DFT results

## MgIn2Se2Te2 (C2)
hybrid DFT (HSE06) results
formation energy: -0.75 eV per atom